Simulation summary

When the (110) face of cubic AlRuNbMg (space group F-43m) (17.7 Å thick film) is calculated with r2SCAN+rVV10, the vacuum work function is 4.29 eV.

We ran BEEF-vdW on the (110) face of tetragonal ZnAgAu2 (space group P4/mmm) (8.3 Å thick film) and found that its vacuum work function is 4.72 eV.

We ran PBEsol on the (101) face of tetragonal CoIrGe4 (space group P4/mmm) (13.3 Å thick film) and found that its vacuum work function is 4.70 eV.

We ran PBEsol on a slab model of the (100) surface of GaPtCoTi (roughly 10 Å in thickness, outermost Ga sites occupied by In) and found that its vacuum work function is 4.33 eV.

When a substitutional Cl impurity at the Te site (Cl_Te) (next to 2 V and 1 Zr) in a sheet of VZr2S4Te2 (1 out of 6) is calculated with HSE06 (remark: doubtful: the k-mesh, or the interpolation on it, may be too coarse), the vacuum work function is 6.02 eV.

We ran r2SCAN on the (100) face of tetragonal FeRuLaP2 (space group I-4m2) (5.9 Å thick film) and found that its vacuum work function is 4.15 eV.

We ran PBEsol on the (110) surface of Hf3Mn2Ag (space group P4/mmm) (4.4 Å film) and found that its vacuum work function is 3.92 eV.

When the (001) face of orthorhombic AgAu (space group Pmma) (10.0 Å thick film) is calculated with v2-sregTM (remark: doubtful), the vacuum work function is 4.87 eV.

When the (110) face of tetragonal AgCoY2 (space group P4/mmm) (7.1 Å thick film) is calculated with HSE06 (remark: doubtful), the vacuum work function is 3.13 eV.

We ran WC on the (100) surface of Fe4ZnGa (space group C2/m) (14.0 Å film) and found that its vacuum work function is 3.87 eV.

We ran PBEsol on a two-dimensional crystal of hexagonal WSTe (space group P6_3mc) (layer count 4) (remark: doubtful) and found that its vacuum work function is 3.16 eV.

When the (001) face of orthorhombic Al2IrSc (space group Cmcm) (14.0 Å thick film) is calculated with r2SCAN, the vacuum work function is 4.06 eV.